Calculated properties

Compound; Space group; System; Functional; Result
ZrCo3B; Pm-3m, #221; -; PBEsol; atomic volume 11 Å3/atom
Mg2Y3Sc; P4/mmm, #123; +1.5% uniaxial strain along [100]; HSE06; theoretical bandgap energy 0.0 eV